Simulation summary

Calculations on WRuCoIr in Pmmm with PBEsol (remark: without LO-TO splitting) yield a highest Γ-point phonon frequency of 219 cm^-1.
With PET-OMat-S (machine-learned potential), we obtain for WC-type SeZr (remark: without LO-TO splitting) a highest Γ-point phonon frequency of 231 cm^-1.
With r²SCAN, we obtain for Mn$_{2}$SnTe$_{4}$ in Cmmm, orthorhombic (remark: not the ground state; without LO-TO splitting) a highest Γ-point phonon frequency of 180 cm^-1.
Calculations on ordered AlP$_{0.25}$As$_{0.75}$ in Amm2, orthorhombic with GFN1-xTB (tight binding) (remark: without LO-TO splitting) yield a highest Γ-point phonon frequency of 392 cm^-1.